At the PBEsol level, a (11-20)-oriented surface of bismuth indate (BiInO3) (space group R3c) (8.8 Å film) shows a calculated smallest valence-to-conduction band gap at the same k-point of 2.066 eV.
According to LDA, ScSbSe2S (space group Pm) has a reciprocal of the direction-averaged inverse hole effective mass of 0.419 m_e.
At the TM level, a (100) film of Ca4GeS5 (about 9 Å thick (on the ordered crystal's own axes), with Pb for the outermost Ca) shows an EA of 2.58 eV.
At the vdW-DF level, the (11-20) surface of LaAuAs (space group P63/mmc) (6.6 Å film) shows a vacuum work function of 3.35 eV.
According to HSE06, a (11-20)-oriented surface of Sc2O (space group P-3m1) (4.8 Å film) has a vacuum work function of 3.05 eV.
At the MN12-SX level, SiGe (space group Amm2) (under +1.5% of biaxial strain in the (10-10) plane) shows a calculated widest DOS gap near the Fermi level E_F of 0.611 eV and a calculated highest occupied to lowest unoccupied eigenvalue gap of 0.611 eV. In experiments on Si0.5Ge0.5 (alloy, amorphous), the optical gap is 1.45 eV (film, hydrogenated a-Si,Ge:H, about 50 at.% Ge, glow discharge, Tauc plot).
According to r2SCAN+D3(BJ), the neutral I vacancy (VI) (site 1 of 2) in PtBr2I2 (space group P-1) (30-atom cell) has a net magnetic moment of the simulation cell (spin only) of 1 μ_B and a largest on-site spin moment of 0.255 μ_B.
At the HISS level, a (11-20)-oriented surface of CsScCdBr6 (space group P312) (7.0 Å film) shows an ionization potential (IP) of 8.33 eV.